compound, symmetry, case, functional, remark, result
rhombohedral titanium manganese boride TiMn2B6, R-3m, -, DFT (r2SCAN), -, density of electronic states g(E) within roughly 0.2 eV on either side of the Fermi level 0.297 states/eV per atom; degree of spin polarisation around E_F 38.56 %; maximum atom-resolved spin moment 3.003 Bohr magnetons
orthorhombic Si2GeO6, C222, "ε_biax = +2% in the (010) plane, all other strains zero", DFT-LDA, -, calculated VBM–CBM gap 4.20 eV
BiSbSeTe2, -, sheet, DFT (r2SCAN), doubtful, E_vac − E_CBM 4.26 eV
monoclinic ordered InP0.75As0.25, Pm, -, DFT (PBEsol), -, formation energy per atom -0.19 eV atom⁻¹